First-principles data

Within harmonic transition-state theory on r²SCAN+rVV10//rev-vdW-DF2, the surface reaction CH2C(CH2)CH2O_ads → CH2C(CH2)CHO_ads + H_ads on single-crystal Ru(0001) (remark: the same calculation in rev-vdW-DF2 missed its lab check on barriers) is found to have a log10 of the rate constant of the forward reaction in s⁻¹ at 200 °C of 9.0, a log10 of the rate constant of the forward reaction in s⁻¹ at 300 °C of 9.7, a log10 of the rate constant of the forward reaction in s⁻¹ at 400 °C of 10.3 and a log10 of the reverse rate constant in s⁻¹ at 300 °C, per site at unit coverages of 5.7.

Within harmonic transition-state theory on RPBE//rev-vdW-DF2, the reaction Al(CH3CH(CH2)CH3)2Cl* → Al(CH3CH(CH2)CH3)2* + Cl* on Al-terminated Al3Ta(110) (remark: a pose with a barely broken bond is lower) is found to have a log10 of the rate constant of the forward reaction in s⁻¹ at 200 °C of 9.2, a log10 of the rate constant of the forward reaction in s⁻¹ at 300 °C of 9.8 and a log10 of the rate constant of the forward reaction in s⁻¹ at 400 °C of 10.2.

Within harmonic transition-state theory on r²SCAN+rVV10//rev-vdW-DF2, *CCHCHCCHCHC + *O → *CCHCHCCHCC + *OH on Rh(211) (remark: the same calculation in rev-vdW-DF2 missed its lab check on barriers; the slab's lower magnetic state isn't used) is found to have a log10 of the forward rate constant in s⁻¹ at 200 °C, per site at unit coverages of -0.8, a log10 of the forward rate constant in s⁻¹ at 300 °C, per site at unit coverages of 1.6, a log10 of the forward rate constant in s⁻¹ at 400 °C, per site at unit coverages of 3.3 and a log10 of the reverse rate constant in s⁻¹ at 300 °C, per site at unit coverages of 4.2.

the formation of Mo(NH3)Br3* and Br* from Mo(NH3)Br4* on the Mo/N-terminated β-Mo2N(001) slab was studied in harmonic transition-state theory on r²SCAN+rVV10//rev-vdW-DF2 (remark: the same calculation in rev-vdW-DF2 missed its lab check on barriers; may include the slab's own magnetism; further bonds break past the saddle), where its log10 of the rate constant of the forward reaction in s⁻¹ at 200 °C equals 9.1, its log10 of the rate constant of the forward reaction in s⁻¹ at 300 °C equals 9.7, its log10 of the rate constant of the forward reaction in s⁻¹ at 400 °C equals 10.1 and its log10 of the reverse rate constant in s⁻¹ at 300 °C, per site at unit coverages equals 8.3.

the surface reaction (CH3)3CN_ads → CH3C(CH2)(CH3)N_ads + H_ads on single-crystal Mo(321) was studied in harmonic transition-state theory on RPBE//rev-vdW-DF2, where its log10 of the rate constant of the forward reaction in s⁻¹ at 200 °C equals 0.5, its log10 of the rate constant of the forward reaction in s⁻¹ at 300 °C equals 2.5, its log10 of the rate constant of the forward reaction in s⁻¹ at 400 °C equals 3.9 and its log10 of the reverse rate constant in s⁻¹ at 300 °C, per site at unit coverages equals -0.3.

Within harmonic transition-state theory on optB88-vdW//rev-vdW-DF2, the reaction Al(N(CH3)2)Cl2* → AlCl2* + N(CH3)2* on Al-terminated θ-CuAl2(001) (remark: the same calculation in rev-vdW-DF2 missed its lab check on barriers) is found to have a log10 of the rate constant of the forward reaction in s⁻¹ at 200 °C of 3.4, a log10 of the rate constant of the forward reaction in s⁻¹ at 300 °C of 5.2, a log10 of the rate constant of the forward reaction in s⁻¹ at 400 °C of 6.5, a log10 of the reverse rate constant in s⁻¹ at 300 °C, per site at unit coverages of 8.5 and a log10 of the reactive sticking probability at 300 °C of 0.0.

AlCl2I* → AlCl2* + I* on the Al-terminated Al3Ti(110) surface was studied in harmonic transition-state theory on RPBE//rev-vdW-DF2, where its log10 of the rate constant of the forward reaction in s⁻¹ at 200 °C equals 11.9, its log10 of the rate constant of the forward reaction in s⁻¹ at 300 °C equals 12.0, its log10 of the rate constant of the forward reaction in s⁻¹ at 400 °C equals 12.1, its log10 of the reverse rate constant in s⁻¹ at 300 °C, per site at unit coverages equals 11.0 and its log10 of the reactive sticking probability at 300 °C equals 0.0.

the reaction CH2NH* → CHNH* + H* on Al/Ni-terminated NiAl(110) was studied in harmonic transition-state theory on optB88-vdW//rev-vdW-DF2 (remark: the same calculation in rev-vdW-DF2 missed its lab check on barriers), where its log10 of the rate constant of the forward reaction in s⁻¹ at 200 °C equals 8.0, its log10 of the rate constant of the forward reaction in s⁻¹ at 300 °C equals 9.0, its log10 of the rate constant of the forward reaction in s⁻¹ at 400 °C equals 9.6, its log10 of the reverse rate constant in s⁻¹ at 300 °C, per site at unit coverages equals 8.3 and its log10 of the reactive sticking probability at 300 °C equals 0.0.